DFT results

Formula  Space group  System  Functional  Remark  Result
SiC  No. 38  biaxially strained by +2% in the (001) plane  Tersoff (force field)  -  elastic strain energy 9.855 meV per atom; avg. in-plane stress (+ = tension) 7.205 GPa
Ti₂PbBaO₆  No. 99  -  MS2  doubtful  E_form -2.90 eV per atom
Mo₂NbTaC₂  No. 156  P3m1-type order, 40% pairs of dissimilar atoms  LDA  -  V/N 12.8 Å3/atom
SbVSe₄  No. 187  -0.5% [112̄0] uniaxial strain  PBE+D3(BJ)  -  N(E) within ~0.2 eV of EF 0.430 states/eV per atom; spin polarisation of the electronic states near the Fermi level -24.45 %; maximum local spin moment 0.962 Bohr magnetons; elastic strain energy 0.169 meV per atom; uniaxial stress (tension positive) -0.489 GPa
Mo₃WO₁₂  No. 6  (001) biaxial strain, ε∥ = +4.5%, ε⊥ = 0  rev-vdW-DF2  -  CBM effective mass 1.63 m0
Si₂C₃  No. 119  +2.4% [001] uniaxial strain  PBEsol  without LO-TO splitting  highest optical phonon frequency at Γ 998 cm-1
PbYPI₂  No. 187  -  PBE0  -  calculated direct band gap 1.955 eV
GeSi5C5Sn  R3  -1% biaxial strain in the (0001) plane  HSE06@PBE  doubtful: the step to a band edge, which was taken from another method's bands, may not hold here  calculated band gap 2.56 eV